Within r²SCAN+rVV10, YCu3Te3 in R-3 is found to have a conduction-band density of states effective mass of 1.93 m0, a lightest principal electron mass of 0.60 m0, a maximum directional electron effective mass of 0.83 m0, a vertical energy gap from the conduction band edge to the next band up of 0.35 eV, a hole DOS mass of 0.71 m0 and an effective hole mass m_h* along the direction of smallest mass of 0.31 m0.
Within r²SCAN+rVV10, anti-CdCl2-type cesium oxide is found to have a conduction-band density of states effective mass of 0.375 m0, a lightest principal electron mass of 0.366 m0, a maximum directional electron effective mass of 0.425 m0, a vertical energy gap from the conduction band edge to the next band up of 2.33 eV, a hole DOS mass of 5.62 m0 and an effective hole mass m_h* along the direction of smallest mass of 2.834 m0.
Within r²SCAN+rVV10, BaBi₂CaLi₂ in P3̄m1 is found to have a conduction-band density of states effective mass of 1.18 m0, a lightest principal electron mass of 0.30 m0, a maximum directional electron effective mass of 1.02 m0, a vertical energy gap from the conduction band edge to the next band up of 1.44 eV, a hole DOS mass of 0.24 m0 and an effective hole mass m_h* along the direction of smallest mass of 0.09 m0.
Within DFT-r2SCAN, CaH₄O₂Y₂ in I4/mmm is found to have a conduction-band density of states effective mass of 2.52 m0, a lightest principal electron mass of 0.78 m0, a vertical energy gap from the conduction band edge to the next band up of 0.74 eV, a hole DOS mass of 0.42 m0, an effective hole mass m_h* along the direction of smallest mass of 0.40 m0 and a m_h* along the heaviest direction of 0.44 m0.
Within DFT-r2SCAN, silicon mononitride in Cmc2₁ is found to have a conduction-band density of states effective mass of 1.10 m0, a lightest principal electron mass of 0.52 m0, a maximum directional electron effective mass of 1.15 m0, a vertical energy gap from the conduction band edge to the next band up of 2.56 eV, a hole DOS mass of 0.82 m0 and an effective hole mass m_h* along the direction of smallest mass of 0.30 m0.
Within r²SCAN+rVV10, KSnSb in P63mc is found to have a conduction-band density of states effective mass of 0.89 m0, a lightest principal electron mass of 0.22 m0, a maximum directional electron effective mass of 0.37 m0, a vertical energy gap from the conduction band edge to the next band up of 0.92 eV, a hole DOS mass of 1.31 m0 and an effective hole mass m_h* along the direction of smallest mass of 0.13 m0.
Cr₂NiS₂Se₂ in C2/m was studied in DFT-r2SCAN, where its conduction-band density of states effective mass equals 5.84 m0, its lightest principal electron mass equals 0.67 m0, its maximum directional electron effective mass equals 9.57 m0, its vertical energy gap from the conduction band edge to the next band up equals 0.24 eV, its hole DOS mass equals 0.85 m0 and its effective hole mass m_h* along the direction of smallest mass equals 0.46 m0.
Within r²SCAN+rVV10, I₂Pb₂Se in R3̄m is found to have a conduction-band density of states effective mass of 0.34 m0, a lightest principal electron mass of 0.24 m0, a maximum directional electron effective mass of 0.883 m0, a vertical energy gap from the conduction band edge to the next band up of 1.05 eV, a hole DOS mass of 0.422 m0 and an effective hole mass m_h* along the direction of smallest mass of 0.367 m0.
Within r²SCAN+D4, I₃Li in C2 is found to have a conduction-band density of states effective mass of 1.30 m0, a minimum energy separation to the next conduction band for states near the CBM of 3.86 eV, a lightest principal electron mass of 0.07 m0, a maximum directional electron effective mass of 7.93 m0, a vertical energy gap from the conduction band edge to the next band up of 3.94 eV and a hole DOS mass of 3.95 m0.
Within DFT-r2SCAN, CrAsO4 in Cmmm is found to have a conduction-band density of states effective mass of 0.71 m0, a lightest principal electron mass of 0.63 m0, a maximum directional electron effective mass of 0.82 m0, a vertical energy gap from the conduction band edge to the next band up of 1.57 eV, a hole DOS mass of 2.54 m0 and an effective hole mass m_h* along the direction of smallest mass of 2.18 m0.
FeOCl-type zirconium nitride chloride was studied in DFT-r2SCAN, where its conduction-band density of states effective mass equals 1.57 m0, its lightest principal electron mass equals 0.36 m0, its vertical energy gap from the conduction band edge to the next band up equals 1.23 eV, its hole DOS mass equals 1.54 m0, its effective hole mass m_h* along the direction of smallest mass equals 0.38 m0 and its energy separation to the next band at the valence band maximum equals 0.99 eV.
Within DFT-r2SCAN, octalithium plumbate in R3̄ is found to have a conduction-band density of states effective mass of 0.75 m0, a lightest principal electron mass of 0.69 m0, a maximum directional electron effective mass of 0.82 m0, a vertical energy gap from the conduction band edge to the next band up of 4.84 eV, a hole DOS mass of 10.03 m0 and an effective hole mass m_h* along the direction of smallest mass of 1.98 m0.
BaBiLi in P6̄m2 was studied in r²SCAN+rVV10, where its conduction-band density of states effective mass equals 0.25 m0, its lightest principal electron mass equals 0.09 m0, its maximum directional electron effective mass equals 0.52 m0, its vertical energy gap from the conduction band edge to the next band up equals 1.18 eV, its hole DOS mass equals 0.61 m0 and its effective hole mass m_h* along the direction of smallest mass equals 0.09 m0.
AuBr in P42/ncm was studied in DFT-r2SCAN, where its conduction-band density of states effective mass equals 0.64 m0, its lightest principal electron mass equals 0.53 m0, its maximum directional electron effective mass equals 0.69 m0, its vertical energy gap from the conduction band edge to the next band up equals 1.36 eV, its hole DOS mass equals 3.74 m0 and its effective hole mass m_h* along the direction of smallest mass equals 0.45 m0.
Tl2NiMnO6 in P21/c was studied in r²SCAN+U, where its conduction-band density of states effective mass equals 0.20 m0, its minimum energy separation to the next conduction band for states near the CBM equals 0.85 eV, its lightest principal electron mass equals 0.30 m0, its maximum directional electron effective mass equals 0.31 m0, its vertical energy gap from the conduction band edge to the next band up equals 0.96 eV and its hole DOS mass equals 1.33 m0.
Br₆OV₃ in C2/m was studied in r²SCAN+rVV10, where its conduction-band density of states effective mass equals 15.57 m0, its lightest principal electron mass equals 14.17 m0, its vertical energy gap from the conduction band edge to the next band up equals 0.11 eV, its hole DOS mass equals 6.07 m0, its effective hole mass m_h* along the direction of smallest mass equals 2.31 m0 and its energy separation to the next band at the valence band maximum equals 0.11 eV.
As₄Mn₂SiTh in I4̄2m was studied in DFT-r2SCAN, where its conduction-band density of states effective mass equals 0.41 m0, its lightest principal electron mass equals 0.30 m0, its maximum directional electron effective mass equals 0.51 m0, its vertical energy gap from the conduction band edge to the next band up equals 0.53 eV, its hole DOS mass equals 2.78 m0 and its effective hole mass m_h* along the direction of smallest mass equals 0.62 m0.
Within r²SCAN+rVV10, As₄Ca₃In₂ in Pnnm is found to have a conduction-band density of states effective mass of 0.11 m0, a lightest principal electron mass of 0.11 m0, a maximum directional electron effective mass of 0.15 m0, a vertical energy gap from the conduction band edge to the next band up of 0.24 eV, a hole DOS mass of 0.35 m0 and an effective hole mass m_h* along the direction of smallest mass of 0.13 m0.
Mn₄SSe₃ in R3̄m was studied in r²SCAN+rVV10, where its conduction-band density of states effective mass equals 3.28 m0, its lightest principal electron mass equals 1.19 m0, its maximum directional electron effective mass equals 2.71 m0, its vertical energy gap from the conduction band edge to the next band up equals 0.11 eV, its hole DOS mass equals 0.82 m0 and its effective hole mass m_h* along the direction of smallest mass equals 0.31 m0.
Within DFT-r2SCAN, Ag₂BrCl in Amm2 is found to have a conduction-band density of states effective mass of 0.25 m0, a lightest principal electron mass of 0.23 m0, a maximum directional electron effective mass of 0.27 m0, a vertical energy gap from the conduction band edge to the next band up of 2.43 eV, a hole DOS mass of 2.22 m0 and an effective hole mass m_h* along the direction of smallest mass of 0.50 m0.
Li4ZnTeO6 in C2 was studied in DFT-r2SCAN, where its conduction-band density of states effective mass equals 0.58 m0, its lightest principal electron mass equals 0.53 m0, its maximum directional electron effective mass equals 0.67 m0, its vertical energy gap from the conduction band edge to the next band up equals 3.42 eV, its hole DOS mass equals 5.88 m0 and its effective hole mass m_h* along the direction of smallest mass equals 1.82 m0.
IMnSbSe₂ in C2/m was studied in r²SCAN+rVV10, where its conduction-band density of states effective mass equals 1.38 m0, its lightest principal electron mass equals 0.19 m0, its maximum directional electron effective mass equals 3.06 m0, its vertical energy gap from the conduction band edge to the next band up equals 0.19 eV, its hole DOS mass equals 4.41 m0 and its effective hole mass m_h* along the direction of smallest mass equals 0.80 m0.
I₂PbY₂ in P3̄m1 was studied in r²SCAN+rVV10, where its conduction-band density of states effective mass equals 1.09 m0, its lightest principal electron mass equals 0.26 m0, its maximum directional electron effective mass equals 0.95 m0, its vertical energy gap from the conduction band edge to the next band up equals 1.88 eV, its hole DOS mass equals 1.67 m0 and its effective hole mass m_h* along the direction of smallest mass equals 0.54 m0.
Within r²SCAN+rVV10, Cs2AgSbI6 in Fm-3m is found to have a conduction-band density of states effective mass of 0.51 m0, a lightest principal electron mass of 0.21 m0, a maximum directional electron effective mass of 0.21 m0, a vertical energy gap from the conduction band edge to the next band up of 2.60 eV, a hole DOS mass of 0.91 m0 and an effective hole mass m_h* along the direction of smallest mass of 0.32 m0.
Within DFT-r2SCAN, Cr4Se3S3 in R3 is found to have a conduction-band density of states effective mass of 5.86 m0, a lightest principal electron mass of 2.71 m0, a maximum directional electron effective mass of 2.79 m0, a vertical energy gap from the conduction band edge to the next band up of 0.00 eV, a hole DOS mass of 2.13 m0 and an effective hole mass m_h* along the direction of smallest mass of 0.70 m0.
S2Br2 in Aea2 was studied in r²SCAN+rVV10, where its conduction-band density of states effective mass equals 4.98 m0, its lightest principal electron mass equals 2.27 m0, its maximum directional electron effective mass equals 41.07 m0, its vertical energy gap from the conduction band edge to the next band up equals 0.03 eV, its hole DOS mass equals 6.53 m0 and its effective hole mass m_h* along the direction of smallest mass equals 0.81 m0.
Within DFT-r2SCAN, GeLi₂S₄Sn in I4̄2m is found to have a conduction-band density of states effective mass of 1.82 m0, a lightest principal electron mass of 0.30 m0, a maximum directional electron effective mass of 0.91 m0, a vertical energy gap from the conduction band edge to the next band up of 0.69 eV, a hole DOS mass of 2.49 m0 and an effective hole mass m_h* along the direction of smallest mass of 0.68 m0.
Within DFT-r2SCAN, HgO₉Sr₃Ta₂ in P3̄m1 is found to have a conduction-band density of states effective mass of 0.69 m0, a lightest principal electron mass of 0.54 m0, a maximum directional electron effective mass of 0.83 m0, a vertical energy gap from the conduction band edge to the next band up of 0.76 eV, a hole DOS mass of 6.19 m0 and an effective hole mass m_h* along the direction of smallest mass of 0.95 m0.
CaMnP₂Zn in P2/m was studied in DFT-r2SCAN, where its conduction-band density of states effective mass equals 1.71 m0, its lightest principal electron mass equals 0.27 m0, its maximum directional electron effective mass equals 4.05 m0, its vertical energy gap from the conduction band edge to the next band up equals 0.71 eV, its hole DOS mass equals 1.10 m0 and its effective hole mass m_h* along the direction of smallest mass equals 0.54 m0.
thallium(I) arsenate in P6₃ was studied in DFT-r2SCAN, where its conduction-band density of states effective mass equals 0.40 m0, its lightest principal electron mass equals 0.38 m0, its maximum directional electron effective mass equals 0.48 m0, its vertical energy gap from the conduction band edge to the next band up equals 0.95 eV, its hole DOS mass equals 4.95 m0 and its effective hole mass m_h* along the direction of smallest mass equals 1.24 m0.
cubic antiperovskite HNa₃Te was studied in DFT-r2SCAN, where its conduction-band density of states effective mass equals 1.20 m0, its lightest principal electron mass equals 0.39 m0, its maximum directional electron effective mass equals 0.39 m0, its vertical energy gap from the conduction band edge to the next band up equals 1.94 eV, its hole DOS mass equals 3.47 m0 and its effective hole mass m_h* along the direction of smallest mass equals 0.86 m0.
bismuth niobate in C2/c was studied in DFT-r2SCAN, where its conduction-band density of states effective mass equals 3.11 m0, its lightest principal electron mass equals 0.61 m0, its maximum directional electron effective mass equals 13.55 m0, its vertical energy gap from the conduction band edge to the next band up equals 0.57 eV, its hole DOS mass equals 2.02 m0 and its effective hole mass m_h* along the direction of smallest mass equals 0.55 m0.